| compound | space group | system | functional | remark | result |
|---|---|---|---|---|---|
| La2AlSi | Amm2 | neutral lanthanum vacancy (VLa) (next to 3 Al and 4 Si), 48-atom supercell, elemental reference states | DFT-PBEsol | - | energy of formation 3.14 eV |
| TiNb5Ta2C6 | Amm2 | - | HSEsol | - | volume per atom 12.0 A^3/atom |
| PuSi | Pnma | (001) surface, 8.4 Å film | DFT-PBEsol | - | γ_surf 1.49 J m-2 |
| MoCo3Ni4 | I4/mmm | - | HISS | - | theoretical band gap 0.00 eV |
| Au2AgZn | P4/mmm | neutral Ag-on-Au antisite, 32-atom cell | r2SCAN+SOC | - | density of states within about 0.4 eV of the Fermi energy 0.255 states/eV per atom |
| Ga3B5N7As | R3m | - | r2SCAN+D3(BJ) | - | formation energy from the elements -0.61 eV per atom |
| SrPb2Te3 | C2/m | bismuth replacing lead (BiPb), 1 out of 10 | r2SCAN+rVV10 | doubtful | energy of substitution 1.37 eV |
| K2LaO6I | Fm-3m | - | RS-DDH | - | theoretical maximum gap around the Fermi energy 5.431 eV; theoretical highest occupied to lowest unoccupied eigenvalue gap 5.431 eV |
| Ag2Cu | P4/nmm | palladium replacing silver (PdAg) (13-fold site), 1 out of 16 | PET-OMAD-S (machine-learned potential) | - | energy of substitution -0.41 eV |
| ZrSnS4 | C2/m | - | rVV10 | - | theoretical band gap 0.80 eV |
| Ti5Nb | Amm2 | - | BEEF-vdW | doubtful: it includes the strain energy of another functional's geometry | formation energy from the elements 0.05 eV per atom |
| Hf3TiVN5 | R3m | neutral hafnium vacancy (Vac_Hf) (site 2 of 3), 40 atoms/cell | DFT-r2SCAN | doubtful | net spin magnetic moment per cell 7.17 Bohr magnetons |
| wurtzite BP | - | chlorine replacing phosphorus (ClP), 1 out of 36 | DFT (LDA) | doubtful: it includes the strain energy of another functional's geometry | energy of substitution 4.42 eV |
| WCr2BiO8 | Cmmm | neutral oxygen vacancy (VO) (next to 2 Cr), 24 atoms/cell | DFT-r2SCAN | - | density of states within about 0.4 eV of the Fermi energy 0.046 states/eV per atom; degree of spin polarisation around EF 91.96 %; net spin magnetic moment per cell 12 Bohr magnetons; highest spin moment of any atom 2.813 Bohr magnetons |
| Pd2Ni2Zn3(1 1 0) surface | R-3m | 10.5 Å thick film | mBEEF | doubtful: it includes the strain energy of another functional's geometry | γ_surf 1.40 J m-2 |
| Ca2NiC2(0 1 0) surface | P-3m1 | 8.9 Å thick film | DFT-HSE06 | - | work function φ 2.95 eV |